(100)-oriented ordered Mg0.2Cd0.8Se surface (I-4), film 14.4 angstroms in thickness; HSE06; electron affinity χ 4.65 eV
(010)-oriented InNbO4 surface (P2/c), film 17.4 angstroms in thickness; GGA-PBEsol; electron affinity χ 3.80 eV
Ra2PdO3 (Immm), (010) surface, 8.2 Å film; r²SCAN+D3(BJ)-ATM; electron affinity χ 2.37 eV
(010)-oriented Ba2SrWO6 surface (C2/m), film 12.0 angstroms in thickness; WC; electron affinity χ 1.57 eV
Bi4Sb2Se4Te5 (Cm), sheet, 2-layer stack; LDA (remark: doubtful); electron affinity χ 4.81 eV
K2CdSbH (P21/m), (100) surface, 21.2 Å film; vdW-DF2; electron affinity χ 2.04 eV
(110)-oriented Cu2SnS2Se surface (Cmc21), film 11.6 angstroms in thickness; r²SCAN+SOC; electron affinity χ 4.86 eV
(100)-oriented Na4GaI5 surface (C2/m), film 19.7 angstroms in thickness; HSE06; electron affinity χ 1.97 eV
(100)-oriented NbSiC2 surface (Pmn21), film 6.3 angstroms in thickness; GGA-PBEsol; electron affinity χ 4.24 eV
NaSrBi (P-62m), (10-10) surface, 21.6 Å film; TASK; electron affinity χ 1.02 eV
Fr2AsOF5 (I4mm), (100) surface, 9.5 Å film; HSE06; electron affinity χ 1.89 eV
BaGeAs2 (I-42d), (110) surface, 10.5 Å film; r²SCAN; electron affinity χ 3.05 eV
(0001)-oriented ordered Si0.5Ge0.5 surface (P-6m2), H-terminated 19.3 Å slab; GGA-PBEsol; electron affinity χ 3.81 eV
(11-20)-oriented La2ZnVO6 surface (R-3), film 11.1 angstroms in thickness; r²SCAN+D3(BJ); electron affinity χ 3.83 eV
(110)-oriented Ga2NP surface (Pmc21), film 15.2 angstroms in thickness; LDA; electron affinity χ 4.53 eV
(010)-oriented ordered Mg0.5Hg0.5S surface (Cm), film 7.6 angstroms in thickness; WC; electron affinity χ 3.89 eV